Crystal & Symmetry & Method & Theoretical E$_{gap}$ [eV] \\
\hline
K4AuHCl2 & P2/m & r²SCAN0 & 4.42 \\